Calculated properties

crystal & space group & method & Fermi-level density of states [per eV per atom] \\
\hline
Cr$_5$P$_3$ & P6$_3$/mcm, No. 193 & r²SCAN & 0.61 \\
TiIrCuGa & F-43m, No. 216 & r²SCAN & 0.81 \\
Sc$_4$Pd$_4$Pt$_5$ & I4/m, No. 87 & r²SCAN & 0.37 \\
CuMgCr$_4$Se$_8$ & F-43m, No. 216 & r²SCAN & 0.38 \\